Computed values

When the As PKA in cubic aluminum arsenide [F-43m] (struck atom bonded to 4 Al, 17.2 eV transferred, single event, 144 atoms per cell, 0 K, initial momentum along [0.17 -1 0.01], 48° off the direction to a bonded atom, Al lying 4.4 Å downrange at a lateral offset of 1.6 Å) is calculated with r2SCAN molecular dynamics, the final N_vac(Al) is 0.00, the final N_vac(As) is 1, the total number of atoms left in interstitial, off-lattice or antisite positions is 2, the number of atoms that replaced another atom of the same element is 0.00 and the final distance of the primary recoil atom from its original lattice site is 4.9 Å.

We ran RPBE on cubic iron monoaluminide [Pm-3m] and found that its lattice parameter a is 2.890 Å. In experiments on it, a = 2.903 Å (CsCl type).

When an In atom (bonded to 6 O; 3.44 Å from the defect) at an O vacancy holding one H (charge -1; as H on metal; the missing O was bonded to 1 In and 2 Ga; nearest metals In at 1.5 Å, Ga at 2.1 Å, Ga at 2.1 Å, In at 3.2 Å and Ga at 3.4 Å) in amorphous In-Ga-O with In:Ga = 2:1 is calculated with r²SCAN (remark: not checked against measurements; a learned potential made the glass; the structure isn't a minimum in HSE06; it may ionize in a larger cell; metals trap two of the electrons, and in HSE06 such forms are almost never as stable as charge +1; without the cell's charged background, about 0.2 eV higher per unit of positive charge; with the core hole its sign may differ), the initial-state indium 1s core-electron binding energy minus its mean value in the film without defects is -0.27 eV and the initial-state chemical shift of the In 1s XPS binding energy from the same atom's defect-free value is -0.17 eV.

We ran HISS on a Si dangling bond (backed by two Si and one O) near the interface of Al2O3 on Si(001) (0.6 Å into the Si from interface 2, the lower (001) face of Si against Al2O3, total charge 0, reaction: Si• + HF → Si-F + H) (remark: one path at one site in one model; the released atom ends up bonded, not free; an end point may not be fully relaxed; the path dips below its start; not checked against measurements) and found that its initial-state energy relative to the isolated neutral dangling bond and gas-phase HF is -0.09 eV.

When Ga on Al's site next to Ga on Al's site in α-Al2O3 [R-3c] (charge -1, spin 1/2, about C1 symmetry, nucleus: O with 3 Al at 1.81 to 1.92 Å and 1 Ga at 2.00 Å, 2.0 Å from the atom with the most spin) is calculated with HSE06 (remark: this charge is never the stable one), the p contribution to the site's PAW-sphere spin magnetisation is 0.073 electrons.

We ran binary-encounter-Bethe (BEB) theory on G0W0 levels//ωB97X-D3(BJ) on gaseous SF3Cl (name: chlorotrifluorosulfur) (remark: this method missed its lab check) and found that its maximum total electron-impact ionization cross section is 9.34 Å².

We ran binary-encounter-Bethe (BEB) theory on Hartree-Fock orbitals with an ωB97M-V threshold on gaseous ZnCl(O2CH) (name: chloro(formato)zinc) (remark: not checked against measurements) and found that its ionization rate constant Kiz for Maxwellian electrons at Te = 2 eV is 1.1e-16 m³/s.

We ran r²SCAN on the complex formed by a Nb vacancy and substitutional vanadium in niobium (in the lowest-energy configuration along its migration path) (remark: the same calculation in PBEsol missed its lab check) and found that its defect relaxation volume is -11.4 Å³.

When an O vacancy near the interface of SiO2 on Si3N4 (model 2) (interface 1, depth 3.2 Å into a-SiO2, 2 silicon neighbors) is calculated with r²SCAN (remark: one site in one model; one charge is only metastable; the same calculation in HSE06 missed its lab check), the (+2/0) charge transition level above the VBM of amorphous Si3N4 is -0.54 eV and the (+1/0) charge transition level above the VBM of amorphous Si3N4 is -1.18 eV.

When V_O–Mg_Hf in m-hafnium oxide (O site in a shell of 4 Hf, mean radius 2.20 Å, charge states -1 and -2 with net moments of 1 μB and 0 μB respectively, the -1 state being metastable) is calculated with HSE06, the total mass-weighted distortion ΔQ (-1/-2) is 2.87 amu^½ Å and the maximum atomic displacement between charge states -1 and -2 is 0.11 Å.

We ran RPBE on W substituting for Mo at the tetragonal MoSi2(110)/Ti-terminated TiN(111) coincidence interface (one solute per 0.71 nm² of interface, lattice-matched at 4:9 surface cells with a 0.1° twist, mismatch strain of 0.9% and 0.6% taken up by TiN) (remark: the same calculation in r2SCAN missed its lab check; an idealized interface, with no sites tried inside the TiN; the conductor would break within itself first) and found that its change in ideal work of separation per segregant atom, Rice-Wang thermodynamic model, segregant on the MoSi2 fracture surface (negative if embrittling) is 0.05 eV.

When the Ba_Al defect in tetragonal ordered Ga0.5Al0.5Sb [P-4m2] (ordered phase of the alloy) is calculated with r2SCAN+rVV10 with HSE06 band edges (remark: a further charge may be stable; this method missed its lab check), the highest stable charge state is 0.00 e and the minimum stable charge state is -1 e.

We ran HSE06 on C on O's site next to Hf on Zr's site in monoclinic ZrO2 [P21/c] (charge +1, spin 1/2, on the O site with 3 Zr at a mean 2.09 Å, about C1 symmetry, nucleus: Hf with 6 O at 2.08 to 2.27 Å and 1 C at 2.22 Å, part of the defect, 2.22 Å from the atom with the most spin) and found that its Voronoi spin population of the atom is 0.016 electrons and its integrated d spin density inside the atomic PAW sphere is 0.010 electrons.

We ran r2SCAN on HSE06 geometries on Li_i–Sn_Si in quartz (silica) [P3_221] (charge 0, spin 1/2, about C1 symmetry, nucleus: O with 1 Si at 1.59 Å and 1 Sn at 1.97 Å, 1.97 Å from the atom with the most spin) (remark: in a test radical the isotropic part was over 25% off the all-electron value) and found that its isotropic ¹⁷O hyperfine constant A_iso is -118 MHz and its uniaxial hyperfine constant b of the oxygen-17 nucleus (A∥ = a + 2b) is -22.7 MHz.

When the reaction CH3OH* → CH2OH* + H* on Rh(111) precovered with 2.5 Me-amd per nm² (1.57 nm² cell, Me-amd: N,N'-dimethylacetamidinate) is calculated with r2SCAN+rVV10//rev-vdW-DF2 (remark: not checked against measurements; the slab's lower magnetic state isn't used), the energy of reaction with all species adsorbed separately is -0.21 eV.

When gaseous NiMe (name: methylnickel) is calculated with G0W0@ωB97X-D3(BJ)//ωB97X-D3(BJ) (remark: not checked against measurements), the ionization energy of occupied level 1, counted from the highest, degenerate levels grouped is 7.6 eV, the ionization energy of occupied level 2, counted from the highest, degenerate levels grouped is 8.3 eV, the ionization energy of occupied level 3, counted from the highest, degenerate levels grouped is 8.9 eV, the ionization energy of occupied level 4, counted from the highest, degenerate levels grouped is 9.9 eV, the ionization energy of occupied level 5, counted from the highest, degenerate levels grouped is 10.0 eV and the ionization energy of occupied level 6, counted from the highest, degenerate levels grouped is 10.6 eV.